According to r²SCAN, Sr$_{2}$MnO$_{3}$F(100) in #129 (9.5 Å film) (remark: not the ground state) has a density of states within about 0.2 eV of the Fermi level of 0.073 states/eV per atom, a spin polarisation near the Fermi level of 100 % and a largest spin moment on one atom of 3.390 μB.
At the r²SCAN level, orthorhombic nickel germanide(001) (11.5 Å film) shows a surface energy of 1.6 J/m².
According to GGA-PBEsol, neutral antisite In on the Pd sublattice (InPd) in CaPd$_{2}$In$_{7}$ in #139 (30-atom cell, from the pure elements) has a formation energy of 1.7 eV.
According to HSE, the neutral Si vacancy (VSi) in B2 osmium monosilicide (32-atom cell) has a density of states within about 0.4 eV of the Fermi level of 0.269 states/eV per atom.